Compound & Space group & System & Functional & Remark & Result \\
\hline
fluorite-type cobalt disilicide & - & Ge$_{Co}$ & GGA-PBEsol & not checked against measurements & ΔE$_f$ at a hydrostatic volume change ΔV/V$_0$ = -1.5% 197 meV; ΔE$_f$ at a hydrostatic volume change ΔV/V$_0$ = +1.5% -194 meV; strain-induced change in formation energy, (001) biaxial strain of -2% 220 meV; strain-induced change in formation energy, (001) biaxial strain of +2% -204 meV; ΔE$_f$ at -1% strain under uniaxial stress along [100] 31 meV; ΔE$_f$ at +1% strain under uniaxial stress along [100] -31 meV \\
β-gallium oxide & No. 12 & Va$_{Ga}$–H$_{i}$ pair, in its lowest form at each charge & HSE06 hybrid DFT & not checked against measurements & variation in defect formation energy with Fermi level at the top of the valence band, charge state -2, isotropic volume change of -1.5% -9 meV; variation in defect formation energy with Fermi level at the top of the valence band, charge state -2, isotropic volume change of +1.5% -11 meV; change in defect formation energy at -2% biaxial strain in the (001) plane for charge state -2, with the Fermi level at the VBM -364 meV; change in defect formation energy at +2% biaxial strain in the (001) plane for charge state -2, with the Fermi level at the VBM 56 meV; strain-induced shift in formation energy for charge state q = -2 with E$_F$ at the valence band maximum, uniaxial stress along [100], ε = -1% 53 meV; strain-induced shift in formation energy for charge state q = -2 with E$_F$ at the valence band maximum, uniaxial stress along [100], ε = +1% -61 meV \\
zinc-blende SiGe & - & H$_{i}$–O$_{i}$ pair, an ordered alloy, in its lowest form at each charge & HSE06 hybrid DFT & not checked against measurements & variation in defect formation energy with Fermi level at the top of the valence band, charge state -1, isotropic volume change of -1.5% 92 meV; variation in defect formation energy with Fermi level at the top of the valence band, charge state -1, isotropic volume change of +1.5% -93 meV; change in defect formation energy at -2% biaxial strain in the (001) plane, most favorable orientation, charge state -1, Fermi level at the VBM 45 meV; change in defect formation energy at +2% biaxial strain in the (001) plane, most favorable orientation, charge state -1, Fermi level at the VBM -344 meV; change in defect formation energy at -1% strain under uniaxial stress along [110] for charge state -1, most favorable orientation, Fermi level at the VBM -83 meV; change in defect formation energy at +1% strain under uniaxial stress along [110] for charge state -1, most favorable orientation, Fermi level at the VBM -130 meV \\
α-alumina & - & Si$_{Al}$–O$_{i}$ pair, in its lowest form at each charge & HSE06 hybrid DFT & not checked against measurements & variation in defect formation energy with Fermi level at the top of the valence band, charge state -3, isotropic volume change of -1.5% 511 meV; variation in defect formation energy with Fermi level at the top of the valence band, charge state -3, isotropic volume change of +1.5% -518 meV; change in defect formation energy at -2% biaxial strain in the (001) plane for charge state -3, with the Fermi level at the VBM 1214 meV; change in defect formation energy at +2% biaxial strain in the (001) plane for charge state -3, with the Fermi level at the VBM -1866 meV; change in defect formation energy at -1% strain under uniaxial stress along [100] for charge state -3, most favorable orientation, Fermi level at the VBM 250 meV; change in defect formation energy at +1% strain under uniaxial stress along [100] for charge state -3, most favorable orientation, Fermi level at the VBM -352 meV \\
diamond cubic silicon & No. 227 & As$_{i}$, in its lowest form at each charge & HSE06 hybrid DFT & - & change in defect formation energy at -1.5% volumetric strain under hydrostatic deformation, charge state 0 179 meV; change in defect formation energy at +1.5% volumetric strain under hydrostatic deformation, charge state 0 -176 meV; E$_f$(ε) − E$_f$(0) for charge state q = 0, biaxial strain ε = +2% in the (001) plane, most favorable orientation -318 meV; change in defect formation energy at -1% strain under uniaxial stress along [110] for charge state 0, most favorable orientation -18 meV; change in defect formation energy at +1% strain under uniaxial stress along [110] for charge state 0, most favorable orientation -161 meV \\
hafnium oxide & No. 29 & Zr$_{Hf}$, in its lowest form at each charge & HSE06 hybrid DFT & not checked against measurements & change in defect formation energy at -1.5% volumetric strain under hydrostatic deformation, charge state 0 9 meV; change in defect formation energy at +1.5% volumetric strain under hydrostatic deformation, charge state 0 -9 meV; formation enthalpy change of the defect in charge state 0 with -2% equibiaxial strain in the (001) plane 17 meV; formation enthalpy change of the defect in charge state 0 with +2% equibiaxial strain in the (001) plane -17 meV; change in defect formation energy at -1% strain under uniaxial stress along [100], charge state 0 3 meV; change in defect formation energy at +1% strain under uniaxial stress along [100], charge state 0 -3 meV \\
zinc-blende boron nitride & - & C$_{N}$, in its lowest form at each charge & HSE06 hybrid DFT & not checked against measurements & variation in defect formation energy with Fermi level at the top of the valence band, charge state +1, isotropic volume change of -1.5% 124 meV; variation in defect formation energy with Fermi level at the top of the valence band, charge state +1, isotropic volume change of +1.5% -125 meV; change in defect formation energy at -2% biaxial strain in the (001) plane, most favorable orientation, charge state +1, Fermi level at the VBM 303 meV; change in defect formation energy at +2% biaxial strain in the (001) plane, most favorable orientation, charge state +1, Fermi level at the VBM -115 meV; change in defect formation energy at -1% strain under uniaxial stress along [110] for charge state +1, most favorable orientation, Fermi level at the VBM 122 meV; change in defect formation energy at +1% strain under uniaxial stress along [110] for charge state +1, most favorable orientation, Fermi level at the VBM -16 meV \\
4H-SiC & P63mc & B on C's site next to a vacancy of C, in its lowest form at each charge & HSE06 hybrid DFT & not checked against measurements & variation in defect formation energy with Fermi level at the top of the valence band, charge state -1, isotropic volume change of -1.5% 50 meV; variation in defect formation energy with Fermi level at the top of the valence band, charge state -1, isotropic volume change of +1.5% -60 meV; change in defect formation energy at -2% biaxial strain in the (001) plane for charge state -1, with the Fermi level at the VBM -101 meV; change in defect formation energy at +2% biaxial strain in the (001) plane for charge state -1, with the Fermi level at the VBM -256 meV; change in defect formation energy at -1% strain under uniaxial stress along [100] for charge state -1, most favorable orientation, Fermi level at the VBM -205 meV; change in defect formation energy at +1% strain under uniaxial stress along [100] for charge state -1, most favorable orientation, Fermi level at the VBM -140 meV \\
theta-TaN & P-6m2 & Ge on Ta's site & GGA-PBEsol & a doubtful electronic state; not checked against measurements & ΔE$_f$ at a hydrostatic volume change ΔV/V$_0$ = -1.5% 27 meV; ΔE$_f$ at a hydrostatic volume change ΔV/V$_0$ = +1.5% -37 meV; strain-induced change in formation energy, (001) biaxial strain of -2% -138 meV; strain-induced change in formation energy, (001) biaxial strain of +2% 21 meV; ΔE$_f$ at -1% strain under uniaxial stress along [100] -9 meV; ΔE$_f$ at +1% strain under uniaxial stress along [100] 20 meV \\
monoclinic ZrO2 & P21/c & Mg on Zr's site, in its lowest form at each charge & HSE06 hybrid DFT & not checked against measurements & change in defect formation energy at -1.5% volumetric strain under hydrostatic deformation, charge state 0 -3 meV; change in defect formation energy at +1.5% volumetric strain under hydrostatic deformation, charge state 0 27 meV; formation enthalpy change of the defect in charge state 0 with -2% equibiaxial strain in the (001) plane -94 meV; formation enthalpy change of the defect in charge state 0 with +2% equibiaxial strain in the (001) plane 11 meV; change in defect formation energy at -1% strain under uniaxial stress along [100], charge state 0 31 meV; change in defect formation energy at +1% strain under uniaxial stress along [100], charge state 0 -26 meV \\
wurtzite beryllium oxide & - & F$_{O}$–H$_{i}$ pair, in its lowest form at each charge & HSE06 hybrid DFT & the pair may not be bound; not checked against measurements & variation in defect formation energy with Fermi level at the top of the valence band, charge state +2, isotropic volume change of -1.5% 161 meV; variation in defect formation energy with Fermi level at the top of the valence band, charge state +2, isotropic volume change of +1.5% -164 meV; change in defect formation energy at -2% biaxial strain in the (001) plane for charge state +2, with the Fermi level at the VBM 327 meV; change in defect formation energy at +2% biaxial strain in the (001) plane for charge state +2, with the Fermi level at the VBM -125 meV; change in defect formation energy at -1% strain under uniaxial stress along [100] for charge state +2, most favorable orientation, Fermi level at the VBM 43 meV; change in defect formation energy at +1% strain under uniaxial stress along [100] for charge state +2, most favorable orientation, Fermi level at the VBM -33 meV \\
α-quartz silica & - & O$_{i}$, in its lowest form at each charge & HSE06 hybrid DFT & not checked against measurements & change in defect formation energy at -1.5% volumetric strain under hydrostatic deformation, charge state 0 50 meV; change in defect formation energy at +1.5% volumetric strain under hydrostatic deformation, charge state 0 -46 meV; formation enthalpy change of the defect in charge state 0 with -2% equibiaxial strain in the (001) plane 71 meV; formation enthalpy change of the defect in charge state 0 with +2% equibiaxial strain in the (001) plane -62 meV; change in defect formation energy at -1% strain under uniaxial stress along [100] for charge state 0, most favorable orientation 12 meV; change in defect formation energy at +1% strain under uniaxial stress along [100] for charge state 0, most favorable orientation -21 meV \\
β-silicon nitride & - & O$_{N}$–P$_{Si}$ pair, in its lowest form at each charge & HSE06 hybrid DFT & not checked against measurements & change in defect formation energy at -1.5% volumetric strain under hydrostatic deformation, charge state 0 -3 meV; change in defect formation energy at +1.5% volumetric strain under hydrostatic deformation, charge state 0 -9 meV; formation enthalpy change of the defect in charge state 0 with -2% equibiaxial strain in the (001) plane 165 meV; formation enthalpy change of the defect in charge state 0 with +2% equibiaxial strain in the (001) plane -276 meV; change in defect formation energy at -1% strain under uniaxial stress along [100] for charge state 0, most favorable orientation -16 meV; change in defect formation energy at +1% strain under uniaxial stress along [100] for charge state 0, most favorable orientation -72 meV \\
cubic BAs & F-43m & Co on B's site, in its lowest form at each charge & HSE06 hybrid DFT & not checked against measurements & variation in defect formation energy with Fermi level at the top of the valence band, charge state -1, isotropic volume change of -1.5% 178 meV; variation in defect formation energy with Fermi level at the top of the valence band, charge state -1, isotropic volume change of +1.5% -175 meV; change in defect formation energy at -2% biaxial strain in the (001) plane, most favorable orientation, charge state -1, Fermi level at the VBM 237 meV; change in defect formation energy at +2% biaxial strain in the (001) plane, most favorable orientation, charge state -1, Fermi level at the VBM -562 meV; change in defect formation energy at -1% strain under uniaxial stress along [110] for charge state -1, most favorable orientation, Fermi level at the VBM 16 meV; change in defect formation energy at +1% strain under uniaxial stress along [110] for charge state -1, most favorable orientation, Fermi level at the VBM -138 meV \\
IGZO & No. 10 & N$_{O}$–Va$_{O}$ pair, with its cations ordered, in its lowest form at each charge & HSE06 hybrid DFT & not checked against measurements & variation in defect formation energy with Fermi level at the top of the valence band, charge state -1, isotropic volume change of -1.5% -64 meV; variation in defect formation energy with Fermi level at the top of the valence band, charge state -1, isotropic volume change of +1.5% 50 meV; change in defect formation energy at -2% biaxial strain in the (001) plane for charge state -1, with the Fermi level at the VBM -108 meV; strain-induced shift in formation energy for charge state q = -1 with E$_F$ at the valence band maximum, uniaxial stress along [100], ε = -1% -25 meV; strain-induced shift in formation energy for charge state q = -1 with E$_F$ at the valence band maximum, uniaxial stress along [100], ε = +1% 23 meV \\
rutile germanium dioxide & No. 136 & As$_{Ge}$–F$_{O}$ pair, in its lowest form at each charge & HSE06 hybrid DFT & not checked against measurements & change in defect formation energy at -1.5% volumetric strain under hydrostatic deformation, charge state 0 250 meV; change in defect formation energy at +1.5% volumetric strain under hydrostatic deformation, charge state 0 -246 meV; formation enthalpy change of the defect in charge state 0 with -2% equibiaxial strain in the (001) plane 387 meV; formation enthalpy change of the defect in charge state 0 with +2% equibiaxial strain in the (001) plane -344 meV; change in defect formation energy at -1% strain under uniaxial stress along [100], charge state 0 48 meV; change in defect formation energy at +1% strain under uniaxial stress along [100], charge state 0 -53 meV \\
disilicon dinitride oxide & No. 36 & Va$_{O}$–Va$_{O}$ pair, in its lowest form at each charge & HSE06 hybrid DFT & the supercell may bias an open shell's anisotropy; not checked against measurements & variation in defect formation energy with Fermi level at the top of the valence band, charge state -1, isotropic volume change of -1.5% -185 meV; variation in defect formation energy with Fermi level at the top of the valence band, charge state -1, isotropic volume change of +1.5% 206 meV; change in defect formation energy at -2% biaxial strain in the (001) plane for charge state -1, with the Fermi level at the VBM -733 meV; change in defect formation energy at +2% biaxial strain in the (001) plane for charge state -1, with the Fermi level at the VBM 824 meV; strain-induced shift in formation energy for charge state q = -1 with E$_F$ at the valence band maximum, uniaxial stress along [100], ε = -1% -306 meV; strain-induced shift in formation energy for charge state q = -1 with E$_F$ at the valence band maximum, uniaxial stress along [100], ε = +1% 292 meV \\
fcc copper & - & Cr$_{Cu}$ & GGA-PBEsol & this method missed its lab check & ΔE$_f$ at a hydrostatic volume change ΔV/V$_0$ = -1.5% 45 meV; ΔE$_f$ at a hydrostatic volume change ΔV/V$_0$ = +1.5% -44 meV; strain-induced change in formation energy, (111) biaxial strain of -2% 76 meV; strain-induced change in formation energy, (111) biaxial strain of +2% -71 meV; ΔE$_f$ at -1% strain under uniaxial stress along [100] 5 meV; ΔE$_f$ at +1% strain under uniaxial stress along [100] -6 meV \\
zinc-blende GaP & F-43m & In on Ga's site, in its lowest form at each charge & HSE06 hybrid DFT & not checked against measurements & change in defect formation energy at -1.5% volumetric strain under hydrostatic deformation, charge state 0 81 meV; change in defect formation energy at +1.5% volumetric strain under hydrostatic deformation, charge state 0 -78 meV; formation enthalpy change of the defect in charge state 0 with -2% equibiaxial strain in the (001) plane 121 meV; formation enthalpy change of the defect in charge state 0 with +2% equibiaxial strain in the (001) plane -120 meV; change in defect formation energy at -1% strain under uniaxial stress along [110], charge state 0 29 meV; change in defect formation energy at +1% strain under uniaxial stress along [110], charge state 0 -30 meV \\
rock-salt titanium nitride & No. 225 & Al$_{Ti}$ & GGA-PBEsol & not checked against measurements & ΔE$_f$ at a hydrostatic volume change ΔV/V$_0$ = -1.5% -46 meV; ΔE$_f$ at a hydrostatic volume change ΔV/V$_0$ = +1.5% 42 meV; strain-induced change in formation energy, (001) biaxial strain of -2% -124 meV; strain-induced change in formation energy, (001) biaxial strain of +2% 66 meV; ΔE$_f$ at -1% strain under uniaxial stress along [100] -23 meV; ΔE$_f$ at +1% strain under uniaxial stress along [100] 16 meV \\
MnP-type nickel monosilicide & - & Hf$_{Ni}$ & GGA-PBEsol & not checked against measurements & ΔE$_f$ at a hydrostatic volume change ΔV/V$_0$ = -1.5% 252 meV; ΔE$_f$ at a hydrostatic volume change ΔV/V$_0$ = +1.5% -245 meV; strain-induced change in formation energy, (001) biaxial strain of -2% 255 meV; strain-induced change in formation energy, (001) biaxial strain of +2% -311 meV; ΔE$_f$ at -1% strain under uniaxial stress along [100] 50 meV; ΔE$_f$ at +1% strain under uniaxial stress along [100] -50 meV \\
HZO & No. 7 & F$_{O}$–Va$_{O}$ pair, an ordered alloy, in its lowest form at each charge & HSE06 hybrid DFT & not checked against measurements & variation in defect formation energy with Fermi level at the top of the valence band, charge state +1, isotropic volume change of -1.5% -30 meV; variation in defect formation energy with Fermi level at the top of the valence band, charge state +1, isotropic volume change of +1.5% 17 meV; change in defect formation energy at -2% biaxial strain in the (001) plane for charge state +1, with the Fermi level at the VBM -16 meV; change in defect formation energy at +2% biaxial strain in the (001) plane for charge state +1, with the Fermi level at the VBM -52 meV; strain-induced shift in formation energy for charge state q = +1 with E$_F$ at the valence band maximum, uniaxial stress along [100], ε = -1% 16 meV; strain-induced shift in formation energy for charge state q = +1 with E$_F$ at the valence band maximum, uniaxial stress along [100], ε = +1% -20 meV \\
cubic yttrium oxide & No. 206 & Va$_{O}$–Va$_{Y}$ pair, in its lowest form at each charge & HSE06 hybrid DFT & not checked against measurements & variation in defect formation energy with Fermi level at the top of the valence band, charge state -3, isotropic volume change of -1.5% 188 meV; variation in defect formation energy with Fermi level at the top of the valence band, charge state -3, isotropic volume change of +1.5% -203 meV; change in defect formation energy at -2% biaxial strain in the (001) plane, most favorable orientation, charge state -3, Fermi level at the VBM 71 meV; change in defect formation energy at +2% biaxial strain in the (001) plane, most favorable orientation, charge state -3, Fermi level at the VBM -503 meV; change in defect formation energy at -1% strain under uniaxial stress along [110] for charge state -3, most favorable orientation, Fermi level at the VBM -23 meV; change in defect formation energy at +1% strain under uniaxial stress along [110] for charge state -3, most favorable orientation, Fermi level at the VBM -142 meV \\
nickel & No. 225 & Cu$_{Ni}$ & RPBE & this method missed its lab check & ΔE$_f$ at a hydrostatic volume change ΔV/V$_0$ = -1.5% 17 meV; ΔE$_f$ at a hydrostatic volume change ΔV/V$_0$ = +1.5% -17 meV; strain-induced change in formation energy, (111) biaxial strain of -2% 32 meV; strain-induced change in formation energy, (111) biaxial strain of +2% -33 meV; ΔE$_f$ at -1% strain under uniaxial stress along [100] 3 meV; ΔE$_f$ at +1% strain under uniaxial stress along [100] -4 meV \\
cubic diamond (carbon) & - & Be$_{C}$, in its lowest form at each charge & HSE06 hybrid DFT & - & variation in defect formation energy with Fermi level at the top of the valence band, charge state -2, isotropic volume change of -1.5% 178 meV; variation in defect formation energy with Fermi level at the top of the valence band, charge state -2, isotropic volume change of +1.5% -179 meV; change in defect formation energy at -2% biaxial strain in the (001) plane, most favorable orientation, charge state -2, Fermi level at the VBM 117 meV; change in defect formation energy at +2% biaxial strain in the (001) plane, most favorable orientation, charge state -2, Fermi level at the VBM -936 meV; change in defect formation energy at -1% strain under uniaxial stress along [110] for charge state -2, most favorable orientation, Fermi level at the VBM -3 meV; change in defect formation energy at +1% strain under uniaxial stress along [110] for charge state -2, most favorable orientation, Fermi level at the VBM -230 meV \\
hcp cobalt & - & Mg$_{Co}$ & RPBE & this method missed its lab check & ΔE$_f$ at a hydrostatic volume change ΔV/V$_0$ = -1.5% 94 meV; ΔE$_f$ at a hydrostatic volume change ΔV/V$_0$ = +1.5% -95 meV; strain-induced change in formation energy, (001) biaxial strain of -2% 155 meV; strain-induced change in formation energy, (001) biaxial strain of +2% -172 meV; ΔE$_f$ at -1% strain under uniaxial stress along [100] 20 meV; ΔE$_f$ at +1% strain under uniaxial stress along [100] -25 meV \\
CuAu-type InGaAs$_2$ & - & Si$_{In}$–H$_{i}$ pair, an ordered alloy, in its lowest form at each charge & HSE06 hybrid DFT & the pair may not be bound; not checked against measurements & variation in defect formation energy with Fermi level at the top of the valence band, charge state +2, isotropic volume change of -1.5% 20 meV; variation in defect formation energy with Fermi level at the top of the valence band, charge state +2, isotropic volume change of +1.5% -21 meV; change in defect formation energy at -2% biaxial strain in the (001) plane for charge state +2, with the Fermi level at the VBM 208 meV; change in defect formation energy at +2% biaxial strain in the (001) plane for charge state +2, with the Fermi level at the VBM -128 meV; change in defect formation energy at -1% strain under uniaxial stress along [100] of the tetragonal cell for charge state +2, most favorable orientation, Fermi level at the VBM 110 meV; change in defect formation energy at +1% strain under uniaxial stress along [100] of the tetragonal cell for charge state +2, most favorable orientation, Fermi level at the VBM 2 meV \\
wurtzite aluminum nitride & - & B$_{Al}$–Mg$_{Al}$ pair, in its lowest form at each charge & HSE06 hybrid DFT & not checked against measurements & variation in defect formation energy with Fermi level at the top of the valence band, charge state +1, isotropic volume change of -1.5% 26 meV; variation in defect formation energy with Fermi level at the top of the valence band, charge state +1, isotropic volume change of +1.5% -34 meV; change in defect formation energy at -2% biaxial strain in the (001) plane for charge state +1, with the Fermi level at the VBM 2 meV; change in defect formation energy at +2% biaxial strain in the (001) plane for charge state +1, with the Fermi level at the VBM -67 meV; change in defect formation energy at -1% strain under uniaxial stress along [100] for charge state +1, most favorable orientation, Fermi level at the VBM -61 meV; change in defect formation energy at +1% strain under uniaxial stress along [100] for charge state +1, most favorable orientation, Fermi level at the VBM -40 meV \\
B2 ruthenium aluminide & No. 221 & Zn$_{Al}$ & GGA-PBEsol & not checked against measurements & ΔE$_f$ at a hydrostatic volume change ΔV/V$_0$ = -1.5% -1 meV; ΔE$_f$ at a hydrostatic volume change ΔV/V$_0$ = +1.5% 0 meV; strain-induced change in formation energy, (001) biaxial strain of -2% -13 meV; strain-induced change in formation energy, (001) biaxial strain of +2% -11 meV; ΔE$_f$ at -1% strain under uniaxial stress along [100] -2 meV; ΔE$_f$ at +1% strain under uniaxial stress along [100] -1 meV \\
α-gallium nitride & - & Fe$_{i}$, in its lowest form at each charge & HSE06 hybrid DFT & not checked against measurements & variation in defect formation energy with Fermi level at the top of the valence band, charge state +2, isotropic volume change of -1.5% 237 meV; variation in defect formation energy with Fermi level at the top of the valence band, charge state +2, isotropic volume change of +1.5% -230 meV; change in defect formation energy at -2% biaxial strain in the (001) plane for charge state +2, with the Fermi level at the VBM 671 meV; change in defect formation energy at +2% biaxial strain in the (001) plane for charge state +2, with the Fermi level at the VBM -346 meV; change in defect formation energy at -1% strain under uniaxial stress along [100] for charge state +2, most favorable orientation, Fermi level at the VBM 179 meV; change in defect formation energy at +1% strain under uniaxial stress along [100] for charge state +2, most favorable orientation, Fermi level at the VBM -49 meV \\
silver & No. 225 & Au$_{Ag}$ & GGA-PBEsol & this method missed its lab check & ΔE$_f$ at a hydrostatic volume change ΔV/V$_0$ = -1.5% 3 meV; ΔE$_f$ at a hydrostatic volume change ΔV/V$_0$ = +1.5% -2 meV; strain-induced change in formation energy, (111) biaxial strain of -2% 8 meV; strain-induced change in formation energy, (111) biaxial strain of +2% -1 meV; ΔE$_f$ at -1% strain under uniaxial stress along [100] 0 meV; ΔE$_f$ at +1% strain under uniaxial stress along [100] 0 meV \\
Nb & Im-3m & Mg on Nb's site & GGA-PBEsol & this method makes the host too soft in shear; a doubtful electronic state; this method missed its lab check & ΔE$_f$ at a hydrostatic volume change ΔV/V$_0$ = -1.5% 25 meV; ΔE$_f$ at a hydrostatic volume change ΔV/V$_0$ = +1.5% -32 meV; strain-induced change in formation energy, (110) biaxial strain of -2% 14 meV; strain-induced change in formation energy, (110) biaxial strain of +2% -3 meV; ΔE$_f$ at -1% strain under uniaxial stress along [100] 4 meV; ΔE$_f$ at +1% strain under uniaxial stress along [100] -8 meV \\